First-principles data

At the optB88-vdW//rev-vdW-DF2 level, CH3O* on cod-precovered Ru(0001) (1.3 cod/nm²) (1.59 nm² cell, cod: 1,5-cyclooctadiene) (remark: the same calculation in rev-vdW-DF2 missed its lab check on clean surfaces; the clean surface's cell may differ in width) shows a shift in adsorption energy vs. the clean surface (positive if weaker) of 0.10 eV.
According to CCSD(T)//ωB97X-D3(BJ), the gas-phase protolysis Ir(CH2CHCHCH2)Cp + HCOOH → Ir(CH2CHCHCH2)(HCOO) + CpH (remark: the same calculation in ωB97M-V missed its lab check on transition metals' reaction enthalpies) has a ΔrH(298 K) of 126.2 kJ mol⁻¹.
According to PBEsol on rescaled r²SCAN geometries, F trapped at a vacancy of Mo in orthorhombic MoN (space group Pnma) (remark: not checked against measurements) has a base-10 logarithm of the number of vacancies per host atom needed to bind half of the fluorine atoms at 100 °C of -34.4, a base-10 logarithm of the number of vacancies per host atom needed to bind half of the fluorine atoms at 400 °C of -19.3 and a base-10 logarithm of the number of vacancies per host atom needed to bind half of the fluorine atoms at 800 °C of -12.3.
According to RPBE on r²SCAN geometries, Fe_Si in orthorhombic TiSi2 (space group Cmcm) (lowest of the nonequivalent sites, elemental-reference or zero-vacancy-energy bounds for the rich limits, equilibrium with other compounds disregarded) (remark: not checked against measurements) has a solution energy of Fe under Ti-rich conditions, relative to bulk Fe of -0.23 eV and a solution energy of Fe under Si-rich conditions, relative to bulk Fe of 0.46 eV.
According to PBE0-D3(BJ)//ωB97X-D3(BJ), the product complex of the gas-phase ligand exchange Mo(CH2CHCH2)Cp(CO)2 + SiCl4 → MoCpCl(CO)2 + SiCl3CH2CHCH2 (singlet state) (remark: not checked against measurements) has an enthalpy relative to the separated reactants at 298 K of -1.3 kJ mol⁻¹.
According to DD-RSH-CAM, Li_Ba in tetragonal TiBaO3 (remark: the perfect host is probably unstable at 0 K; this method missed its lab check) has a highest stable charge state of 1 e and a lowest value of q among the stable charge states of -1 e.
At the HSE06 on r²SCAN geometries level, a Zn atom (neighbours O at 1.94, 1.98 and 2.03 Å; H at 1.68 Å; nearest metal Zn at 2.90 Å; 1.68 Å from the defect) at an O vacancy holding two H (charge 0; as two H on metals; the missing O was bonded to 4 Zn; nearest metals Zn at 2.0 Å, Zn at 2.1 Å, Zn at 2.4 Å, Zn at 2.8 Å and Zn at 2.9 Å) in amorphous ternary oxide containing gallium and zinc in a mole ratio of 1 to 5 (remark: such values missed their lab check; a learned potential made the glass; includes a lasting rearrangement of the glass) shows a ⁶⁷Zn C_Q of -17.0 MHz and an EFG asymmetry parameter η of 0.34.
At the DFT (r2SCAN) level, tetragonal Al3Nb (space group I4/mmm) (D0_22, uniaxial-stress compression along [100], lateral stresses relaxed to zero) (remark: past the first instability in r2SCAN) shows a lowest phonon frequency at 12% compressive strain (small-supercell wavevectors, translational modes excluded, negative if imaginary) of -2.18 THz.
According to DFT (r2SCAN), a hydroxyl's O at interstitial H (charge +1) in amorphous 2:1:2 indium-gallium-zinc oxide (remark: such values missed their lab check; a learned potential made the glass; some sites aren't minima in HSE06; some sites include a lasting rearrangement of the glass) has a mean magnitude of the ¹⁷O quadrupolar coupling constant C_Q over 28 sites of 5.15 MHz, a lowest absolute value of C_Q(¹⁷O) across 28 sites of 2.99 MHz, a largest absolute ¹⁷O quadrupole coupling constant C_Q among 28 sites of 6.85 MHz, a site-to-site variation in the absolute ¹⁷O quadrupole coupling constant C_Q (1σ, 28 sites) of 1.04 MHz, a ⟨abs(C_Q)⟩ of ¹⁷O over 4 sites bonded to 2 In of 5.95 MHz and a mean magnitude of the ¹⁷O quadrupolar coupling constant C_Q over the 3 sites coordinated by 2 In and 1 Ga of 3.84 MHz.
At the DFT (r2SCAN) level, an O atom (bonded to 2 In and 2 Zn; to 3 In and 2 Zn without the defect; 3.39 Å from the defect) at an O vacancy with two H 4.1 and 4.2 Å away (charge 0; as two H on metals; the missing O was bonded to 4 In; the metals nearest to the vacant site are In at 2.3 Å, In at 2.6 Å, In at 2.6 Å, In at 2.8 Å and Zn at 3.0 Å) in amorphous ternary oxide containing indium and zinc in a mole ratio of 1 to 2 (remark: such values missed their lab check; a learned potential made the glass) shows a ¹⁷O NMR quadrupolar coupling parameter C_Q of 1.38 MHz and an EFG asymmetry parameter η of 0.89.
At the hybrid DFT (HSE06) level, the Va_Al–Y_Al pair in alpha-Al2O3 (charge 0, spin 1/2, about C1 symmetry, nucleus: Al with 6 O at 1.82 to 2.00 Å, 1.87 Å from the atom with the most spin) (remark: a lower, rearranged state exists; the isotropic part lacks core polarization) shows a ²⁷Al isotropic hyperfine coupling constant of -24.1 MHz and a ²⁷Al anisotropic hyperfine constant b (A∥ = a + 2b) of 1.25 MHz.
At the PBEsol + non-self-consistent spin-orbit coupling on rescaled r²SCAN geometries level, cubic Al2Pt (space group Fm-3m) (remark: not checked against measurements) shows a ballistic conductance per cross-sectional area of the bulk crystal for [100] transport at room temperature of 0.869 ×10¹⁵ S/m².
According to RPBE//r²SCAN+rVV10, the ligand transfer F* + BBr3 → Br* + BFBr2, which hands Br to a top Hf atom (originally bonded to 5 F and 1 O) on amorphous HfO2 film surface carrying 6.7 fluorine atoms per nm² (periodic surface cell, 1.19 nm² in area) (remark: r2SCAN+rVV10 missed its lab check on barriers; a more strongly bound state lies off this path; no saddle was found; one patch of a glass that a learned potential made; the surface is metastable, as it has a lower form) has a maximum energy climb along the path through desorption, from any state to a later one of 0.34 eV.
At the PBEsol with a finer k-mesh on r²SCAN+rVV10 geometries level, a shorted capacitor of wurtzite Al0.67Sc0.33N (0001) between Ti-ended TiN(111) electrodes (8 cation planes thick, ordered alloy with zigzag chains of the rarer cation, rock-salt TiN strained to fit the film, single domain, with 1/3 O added for each outermost cation at its top interface, polarized away from the top interface) (remark: the same calculation in HSE06 missed its lab check; the electrode is strained by up to 5.6%; an interface reacted; sensitive to spin; carriers spilled into the film in r2SCAN+rVV10, so barriers and fields reflect a pinned band edge, not the interface) shows an electron injection barrier at the electrode from which the polarization points away of -0.31 eV, a conduction-band offset from the electrode Fermi level (P toward the interface) of 1.56 eV, a hole barrier height for polarization directed away from the interface of 3.27 eV and a hole barrier height for polarization directed toward the interface of 1.40 eV.
At the DD-PBE0 on HSE06 geometries level, Ga on Zr's site next to Hf on Zr's site in monoclinic ZrO2 (space group P21/c) (charge 0, spin 1/2, about C1 symmetry, nucleus: O with 3 Zr at 2.05 to 2.21 Å, 2.72 Å from the atom with the most spin) (remark: a lower, rearranged state exists) shows an isotropic hyperfine interaction with the oxygen-17 nucleus of -10.0 MHz, an anisotropic part b of the ¹⁷O hyperfine interaction (A∥ = a_iso + 2b) of -9.21 MHz and a spin density integrated over the atom's Voronoi cell of 0.052 electrons.
At the DFT (r2SCAN) level, an O atom (bonded to 2 In and 2 Ga; 3.93 Å from the defect) at an O vacancy (charge +2; the missing O was bonded to 1 In and 2 Ga; nearest metals Ga at 2.1 Å, Ga at 2.4 Å, Ga at 2.8 Å, In at 3.2 Å and Ga at 3.4 Å) in amorphous ternary oxide containing indium and gallium in a mole ratio of 1 to 2 (remark: such values missed their lab check; a learned potential made the glass; includes a lasting rearrangement of the glass) shows a ¹⁷O NMR quadrupolar coupling parameter C_Q of -1.75 MHz and an EFG asymmetry parameter η of 0.83.
According to rev-vdW-DF2, Al(CH3)2Cl adsorbed on Al-terminated Al3Ti(110) with 17.1 × 10¹⁴ atoms/cm² of predeposited Al (slab area 1.4 × 10⁻¹⁴ cm² per cell) (remark: this method missed its lab check on clean surfaces) has an adsorption energy E_ads (negative = bound) of -0.93 eV.
At the DFT (r2SCAN) level, O_i in cubic ZnS (remark: the spin is unsure; a lower state may be missing) shows a no. of unpaired electrons for defect charge +1 of 1, a no. of unpaired electrons for defect charge 0 of 0.0, a no. of unpaired electrons for defect charge -2 of 0.0 and a local magnetic moment on the O atom in charge state +1, within its PAW sphere of 0.18 μB.
According to rev-vdW-DF2, the reaction Hacac* → acac* + H* on Ni/Si-terminated NiSi(010) (axes b < a < c) (Hacac: acetylacetone (enol), acac: acetylacetonate) (remark: not checked against measurements) has a ΔEr (each adsorbed species calculated separately) of -0.96 eV.
At the LAK on r²SCAN geometries level, an O atom (bonded to 4 In; 3.63 Å from the defect) at an O vacancy holding one H (charge +1; as H on metal; the missing O was bonded to 3 In and 1 Ga; nearest metals Ga at 2.0 Å, In at 2.1 Å, In at 2.2 Å, In at 2.4 Å and In at 3.6 Å) in amorphous ternary oxide containing indium and gallium in a mole ratio of 3 to 1 (remark: such values missed their lab check; a learned potential made the glass) shows a ¹⁷O NMR quadrupolar coupling parameter C_Q of 2.52 MHz.
At the LAK on r²SCAN geometries level, an In atom (bonded to 5 O; to 6 O without the defect; 2.26 Å from the defect) at an O vacancy (charge +2; the missing O was bonded to 1 In and 3 Zn; nearest metals Zn at 2.2 Å, In at 2.3 Å, Zn at 2.3 Å, Zn at 2.5 Å and Zn at 3.3 Å) in amorphous ternary oxide containing indium and zinc in a mole ratio of 1 to 5 (remark: such values missed their lab check, which had only other elements; a learned potential made the glass) shows an indium-115 quadrupolar coupling C_Q of 292 MHz.
At the LAK on r²SCAN geometries level, an O atom (neighbours Ga at 1.95 Å (which has 4 O), In at 2.15 Å (5 O), In at 2.17 Å (6 O), Zn at 2.28 Å (4 O); 2.02 Å from the defect) at an O vacancy holding one H (charge -1; as H on metal; the missing O was bonded to 1 In and 2 Zn; nearest metals Zn at 1.8 Å, Zn at 2.0 Å, In at 2.1 Å, In at 3.3 Å and Ga at 3.4 Å) in amorphous In-Ga-Zn oxide (In:Ga:Zn = 3:1:2) (remark: such values missed their lab check; a learned potential made the glass; it may ionize in a larger cell; metals trap two of the electrons, and in HSE06 such forms are almost never as stable as charge +1) shows a ¹⁷O NMR quadrupolar coupling parameter C_Q of 2.35 MHz and an EFG asymmetry parameter η of 0.66.
According to HSE06//r²SCAN+rVV10, 4H-SiC(000-1) with one H on each top C atom, after adsorbing 2.0 HCl per nm² (periodic surface cell, 0.98 nm² in area) (remark: a rebuilt layer, which a real surface needn't reach; on the hexagonally stacked one of this polytype's two terraces; r2SCAN+rVV10 missed its lab check on level shifts) has a valence band edge of the top half of the slab, referenced to the vacuum level of -5.82 eV and a conduction band minimum of the slab's upper half relative to vacuum of -2.31 eV.
According to r²SCAN+rVV10, a single quintuple layer of GaInSe3 in the α-In2Se3 type with Se-Ga-Se-In-Se atomic sheets from the bottom (relaxation started from the polar configuration with the tetrahedral metal site below the octahedral one) (remark: not checked against measurements) has a separation of the two outermost atomic planes of 6.47 Å, a zX,mid − (zM1 + zM2)/2 of 0.300 Å, a vertical 2D polarization (up is positive) of -12.43 pC/m and an electrostatic potential difference (top vacuum minus bottom vacuum) of -1.404 V.
According to ωB97X-D3(BJ), the reaction of Ti(OH)2I2 with H2O to form Ti(OH)3I and HI in the gas phase has a change in entropy from reactants to products at 298 K and 1 bar of 4.8 J/(mol K) and a ZPE contribution to the enthalpy of reaction of -10.0 kJ mol⁻¹.
At the r²SCAN+rVV10 level, a wurtzite-type Al0.75Y0.25N(0001) capacitor with Hf-terminated HfN(111) electrodes at zero bias (thickness: 8 cation planes, alloy ordering: zigzag chains of the minority cation, electrodes: B1 HfN strained to the film, model: abrupt, single-domain, interface: the one P points to) (remark: not checked against measurements) shows an interface distance d from the film's terminal cations to the electrode's first atomic layer of 2.47 Å, a buckling Δz of the first electrode plane of 0.20 Å, a σ_Bader (electrode half next to the interface) of 2.42 e/nm², an average Bader charge per N atom in the film's outermost N layer of -2.29 e and a maximum protrusion of film nitrogen beyond the film's outermost cations of -0.06 Å.
At the DFT (r2SCAN) level, the Ca_Ga–Be_Ga pair in GaN (global-minimum configuration found for each charge state) (remark: not checked against measurements) shows a ΔV_rel (q = -1, EF = EV) of 3.3 Å^3, a relaxation volume in charge state -1 with the Fermi level at the conduction band minimum of -2.4 Å^3, a biaxial strain coefficient of the formation energy ((001) plane, tensile strain positive) in charge state -1, Fermi energy at the valence-band maximum of -58 meV/%, a dE_f/dε for uniaxial stress ∥ [100] (ε > 0 in tension, q = -1, EF = E_VBM, min. over orientations) of -31 meV/% and a max ∂E_form/∂ε for [100] uniaxial stress, tension positive, maximum taken over orientations, charge state q = -1, εF = VBM of -12 meV/%.
At the r²SCAN with semicore states level, an O atom (bonded to 1 In, 1 Ga and 1 Zn at 1.80 to 2.16 Å) in amorphous In-Ga-Zn oxide (In:Ga:Zn = 1:4:1) (defect-free, quenched sample 6) (remark: such values missed their lab check; a learned potential made the glass) shows a ¹⁷O NMR quadrupolar coupling parameter C_Q of 4.55 MHz.
According to PW6B95-D3(BJ)//ωB97X-D3(BJ), the gas-phase protolysis TaH2Cp2Cl + HCl → TaHCp2Cl2 + H2 (remark: the same calculation in ωB97M-V missed its lab check on activation energies) has an enthalpy of activation at 298 K (singlet pathway, from separated reactants) of 43.4 kJ mol⁻¹.
According to DFT (PBEsol), layered hexagonal AlN alloyed with Zn and Zr (16.7% and 16.7% of the cation sublattice, respectively), flat layers imposed (εxx = εyy = +1% referred to the wurtzite phase's (0001) plane, one SQS realization, Al32Zn8Zr8N48) (remark: not checked against measurements) has an energy relative to the wurtzite film of 219.2 meV per formula unit.
At the HSE06 on r²SCAN+rVV10 geometries level, N-substituted o-HfO2 (Pca2₁, polar) with N on 3.12% of anion sites and compensating vacancies on 1.56% of O sites (sharing the in-plane lattice of the polar phase's (111) film at -2% biaxial strain, in the orientation where its own energy is lowest, Hf32O61N2 computational cell) (remark: not checked against measurements) shows a relative energy with respect to the ferroelectric Pca2_1 film of -0.3 meV per formula unit.
At the rev-vdW-DF2//r²SCAN+rVV10 level, SiH2Cl2 adsorption on fluorinated rutile-phase GeO2(110) (5.6 F_t and 5.6 F_br per nm²) (coverage 0.93 per nm², reacted: split into SiHFCl2 (with F from the surface, unbound) and H (on Ge), 1 Si-H bond opened) (remark: not checked against measurements; depends on the slab's thickness; other products may be lower) shows a ΔE_ads, reactive, from the gas phase (exothermic < 0) of -1.25 eV.